{"formula": "trigonal Y2CuAl3", "sg": "P3m1", "xc": "r2SCAN meta-GGA", "λ at the reflectance dip [nm]": 460, "reflectance at the dip [%]": 39}
{"formula": "tetragonal Ru3RhAl4", "sg": "P4/mmm", "xc": "r2SCAN meta-GGA", "λ at the reflectance dip [nm]": 530, "reflectance at the dip [%]": 34}
{"formula": "monoclinic CuZn2Ga8", "sg": "C2/m", "xc": "r2SCAN meta-GGA", "λ at the reflectance dip [nm]": 570, "reflectance at the dip [%]": 76}
{"formula": "orthorhombic TiPt3", "sg": "Pmmn", "xc": "r2SCAN meta-GGA", "λ at the reflectance dip [nm]": 680, "reflectance at the dip [%]": 55}
{"formula": "tetragonal Ti4Ir5In", "sg": "P4/mmm", "xc": "r2SCAN meta-GGA", "λ at the reflectance dip [nm]": 670, "reflectance at the dip [%]": 44}
{"formula": "cubic Sc2CoCu", "sg": "Fm-3m", "xc": "r2SCAN meta-GGA", "λ at the reflectance dip [nm]": 420, "reflectance at the dip [%]": 36}
{"formula": "tetragonal NbAu3Zn2", "sg": "P4/mmm", "xc": "r2SCAN meta-GGA", "λ at the reflectance dip [nm]": 510, "reflectance at the dip [%]": 51}
{"formula": "trigonal Rb2K6Au2O", "sg": "P-31m", "xc": "r2SCAN meta-GGA", "λ at the reflectance dip [nm]": 420, "reflectance at the dip [%]": 2}
{"formula": "Hf2TiRh5", "sg": "Pbam", "xc": "r2SCAN meta-GGA", "λ at the reflectance dip [nm]": 420, "reflectance at the dip [%]": 48}
{"formula": "V11Ru", "sg": "Immm", "xc": "r2SCAN meta-GGA", "λ at the reflectance dip [nm]": 430, "reflectance at the dip [%]": 53}
{"formula": "Mg2CuSi2", "sg": "C2/m", "xc": "r2SCAN meta-GGA", "λ at the reflectance dip [nm]": 640, "reflectance at the dip [%]": 45}
{"formula": "tetragonal Y4CAsS2", "sg": "I4/mmm", "xc": "r2SCAN meta-GGA", "λ at the reflectance dip [nm]": 480, "reflectance at the dip [%]": 24}
{"formula": "monoclinic ordered Sc2BiSb0.5As0.5", "sg": "P2/m", "xc": "r2SCAN+rVV10", "λ at the reflectance dip [nm]": 630, "reflectance at the dip [%]": 41}
{"formula": "ZrTiSe4", "sg": "P2/m", "xc": "r2SCAN+rVV10", "λ at the reflectance dip [nm]": 430, "reflectance at the dip [%]": 25}
{"formula": "YCu", "sg": "Cmcm", "xc": "r2SCAN meta-GGA", "λ at the reflectance dip [nm]": 390, "reflectance at the dip [%]": 35}
{"formula": "tetragonal YPt2Zn4", "sg": "P4_2/mnm", "xc": "r2SCAN meta-GGA", "λ at the reflectance dip [nm]": 410, "reflectance at the dip [%]": 46}
{"formula": "W2RhIr", "sg": "Pmmm", "xc": "r2SCAN meta-GGA", "λ at the reflectance dip [nm]": 390, "reflectance at the dip [%]": 56}
{"formula": "Mn", "sg": "Cmcm", "xc": "r2SCAN meta-GGA", "λ at the reflectance dip [nm]": 650, "reflectance at the dip [%]": 40}
{"formula": "YRhAl", "sg": "P-62m", "xc": "r2SCAN meta-GGA", "λ at the reflectance dip [nm]": 540, "reflectance at the dip [%]": 45}
{"formula": "rhombohedral La8Si3Te4S", "sg": "R-3m", "xc": "r2SCAN+rVV10", "λ at the reflectance dip [nm]": 560, "reflectance at the dip [%]": 29}
{"formula": "C15 TiFe2", "xc": "r2SCAN meta-GGA", "λ at the reflectance dip [nm]": 420, "reflectance at the dip [%]": 50}
{"formula": "ScMg2", "sg": "Cmcm", "xc": "r2SCAN meta-GGA", "λ at the reflectance dip [nm]": 420, "reflectance at the dip [%]": 54}
{"formula": "ScHfAs2", "sg": "I41/amd", "xc": "r2SCAN meta-GGA", "λ at the reflectance dip [nm]": 730, "reflectance at the dip [%]": 31}
{"formula": "cubic RhCuZnIn", "sg": "F-43m", "xc": "r2SCAN meta-GGA", "λ at the reflectance dip [nm]": 440, "reflectance at the dip [%]": 28}